Simulation summary

Formula	Space group	Theory	Theoretical smallest direct gap [eV]
scandium orthophosphate	#180	HSE06	6.868